compound; system; theory; remark; nearest Ir neighbor distance of the Th solute [Å]; Bader charge of solute Th [e]; Hirshfeld magnetic moment of the Th solute [μB]; Voronoi cell volume of the Th solute [Å^3]
interfacial Th in the Ir(111)/Ta-TaN(0001) coincidence interface (Ta-terminated TaN, WC structure type); energetically preferred site, 1.02 nm² of interface per solute atom, 16:13 surface cells matched at 13.9°, mismatch strain of 2.7% and 2.7% taken up by TaN; DFT (r2SCAN); an idealized interface, with no sites tried inside the TaN; 2.80; 1.70; 0.00; 16.5